Calculated properties

With PW6B95-D3(BJ)//ωB97X-D3(BJ), we obtain for the protolysis of Al(N(CH$_3$)$_2$)3 by N$_2$H$_4$ in the gas phase, giving Al(N(CH$_3$)$_2$)2(NH$_2$NH) and HN(CH$_3$)$_2$ a reaction enthalpy ΔH$_r$ (298 K) of 1.4 kJ mol⁻¹.

With r²SCAN-D4//PBE0-D3(BJ), we obtain for the gas-phase reaction CH3CH2N(CH3)CH3 → CH3CH2NCH3 + CH3 (remark: not checked against measurements) a heat of reaction, ΔH, at 298 K of 284.4 kJ mol⁻¹.

Calculations on the gas-phase reaction PtCl2(CO)2 + CH3CH2OH → Pt(CH3CH2O)Cl(CO)2 + HCl with PW6B95-D3(BJ)//ωB97X-D3(BJ) (remark: the same calculation in ωB97M-V missed its lab check on transition metals' reaction enthalpies) yield a reaction enthalpy ΔH$_r$ (298 K) of 73.3 kJ mol⁻¹.

Calculations on the gas-phase silylation MoH2Cp2 + Si2Cl6 → MoH(SiCl3)Cp2 + SiHCl3 with PW6B95-D3(BJ)//ωB97X-D3(BJ) (remark: not checked against measurements) yield a reaction enthalpy ΔH$_r$ (298 K) of -94.7 kJ mol⁻¹.

With CCSD(T)//ωB97X-D3(BJ), we obtain for the gas-phase protolysis InCp + CH3C(O)OH → In(CH3C(O)O) + CpH a reaction enthalpy ΔH$_r$ (298 K) of 5.9 kJ mol⁻¹.

With r²SCAN-D4//ωB97X-D3(BJ), we obtain for the gas-phase protolysis Mo((CH3)3CN)2(N(CH3)2)2 + HI → Mo((CH3)3CN)2(N(CH3)2)I + HN(CH3)2 (remark: the same calculation in ωB97M-V missed its lab check on transition metals' reaction enthalpies) a reaction enthalpy ΔH$_r$ (298 K) of -84.6 kJ mol⁻¹.

With CCSD(T)//ωB97X-D3(BJ), we obtain for B(CH$_3$)$_3$ + PH$_3$ → CH$_3$B(CH$_3$)PH$_2$ + CH$_4$ (gas-phase protonolysis) a reaction enthalpy ΔH$_r$ (298 K) of -18.9 kJ mol⁻¹.

With PW6B95-D3(BJ)//ωB97X-D3(BJ), we obtain for the gas-phase reaction between OsO$_4$ and SiH$_2$Cl$_2$ yielding the addition product OsO$_3$(SiH$_2$ClO)Cl (remark: not checked against measurements) a reaction enthalpy ΔH$_r$ (298 K) of 53.2 kJ mol⁻¹.